Q: What does r²SCAN give for LiBi2Te4 (R-3m)?
A: The magnetic moment is 0.00 μ_B/atom.